Calculated properties

When a Zn atom (bonded to 5 O at 1.99 to 2.19 Å) (the lower in coupling of 2 such) in amorphous InGaZnO4 of low density (5.24 g/cm³) (defect-free, quenched sample 5) is calculated with HSE06 on r²SCAN geometries (remark: such values missed their lab check; a learned potential made the glass), the nuclear quadrupole coupling constant C_Q of ⁶⁷Zn is -17.3 MHz.